DFT results

We ran PET-MAD-S 1.6 (machine-learned potential) on LiZnAlF6 in P312 and found that its ΔEf is -3.31 eV/atom.